First-principles data

## hexagonal Ca₅Bi₃ (space group P6₃/mcm, hexagonal), neutral V_Bi center, supercell size: 32 atoms
HSE12s results
electronic density of states near the Fermi level (within about 0.4 eV): 0.281 states/eV per atom

## monoclinic ordered Si₃.₅Ge₂.₅C (space group C2, monoclinic)
DFT-r2SCAN results
ΔE_f: 0.1 eV per atom

## tetragonal Fr₂TaSCl₅ (space group I4mm, tetragonal), neutral Clᵢ center, supercell size: 36 atoms
DFT-r2SCAN results
M_tot per cell: 1 μ_B
highest spin magnetic moment among all atomic sites: 0.533 μ_B

## triclinic In₅GaSb₆ (space group P1, triclinic), neutral V_In center (site 1 of 3), 36-atom cell, chemical potentials of the pure elements
DFT-HSE06 results
remark: doubtful: it includes the strain energy of another functional's geometry
E_form: 3.1 eV

## ScCu2InO4 (space group C2/m), Ni substituting for Cu (site 2 of 3), 1 in 8
DFT-PBEsol results
ΔE_sub: 0.9 eV

## monoclinic ordered GaSe₀.₅S₀.₅ (space group Cm, monoclinic), ultrathin sheet, 1 monolayer
PBEsol+D3(BJ) results
theoretical bandgap energy: 2.2 eV

## low-pressure Mg₃BN₃, Pt_B center, 1/6 substitution
MACE-MPA-0 (machine-learned potential) results
ΔE_sub: 3.6 eV

## monoclinic Ga₆Te₄SeS (space group Cm, monoclinic), ultrathin sheet, 1 monolayer
rVV10 results
electron effective mass m*: 0.33 m₀

## NaIrS2 (space group R-3m)
r2SCAN+rVV10 results
theoretical largest gap near E_F: 1.340 eV
theoretical HOMO-LUMO gap: 1.340 eV

## hexagonal Ca₃PdGa₃Ge₂ (space group P6̄2m, hexagonal), (101̄0) surface plane, film 17.9 angstroms in thickness
DFT-HSE06 results
remark: doubtful: it includes the strain energy of another functional's geometry
surface energy γ: 1.0 J/m^2

## monoclinic SrBiO₃ (space group C2/c, monoclinic), Te_Bi center (site 2 of 2), 1/8 substitution
DFT-r2SCAN results
cell parameter a: 10.48 Å
unit-cell edge length b: 6.049 Å
length of lattice vector c: 10.48 Å
⟨d_NN⟩ (dopant site, 6-fold coordination): 1.948 Å
volume change per atom: 0.339 %

## orthorhombic Sr₂MnGaO₅ (space group Ima2, orthorhombic), neutral V_Mn center, 36-atom cell, chemical potentials of the pure elements
DFT-HSE06 results
remark: doubtful: it includes the strain energy of another functional's geometry
E_form: 6.7 eV